Within r²SCAN, TiNbC2 (11-20) (R-3m, No. 166) (6.2 Å slab) is found to have an electronic density of states near the Fermi level (within about 0.2 eV) of 0.520 states/eV per atom.
WCo (11-20) (P-6m2, No. 187) (8.1 Å slab) was studied in PBE, where its electronic density of states near the Fermi level (within about 0.2 eV) equals 1.099 states/eV per atom, its spin polarisation in the vicinity of the Fermi level equals -10.85 % and its maximum atom-resolved spin moment equals 1.020 Bohr magnetons.